DFT results

Na4PoSe in P4/mmm by HSE → computed min. direct gap 2.17 eV, computed E_gap with SO coupling 1.51 eV, computed minimum direct band gap with spin-orbit coupling 1.51 eV
C11H11F3O4 in C2 by r²SCAN+rVV10 → computed min. direct gap 4.08 eV
BaCeAg2Cl8 in P-1 by r²SCAN+rVV10 → computed min. direct gap 0.41 eV
CmV(PO4)2 in C2 by HSE → computed min. direct gap 3.47 eV, computed E_gap with SO coupling 3.47 eV